DFT results

- tetragonal Y3Si2F (space group P-4m2), point defect V_Y× (16-fold site), 24-atom cell, from the pure elements: PBEsol formation energy 2.46 eV
- rhombohedral CrAgTe2 (space group R3m), point defect Te_Cr×, 28-atom cell, from the pure elements: PBE formation energy 1.40 eV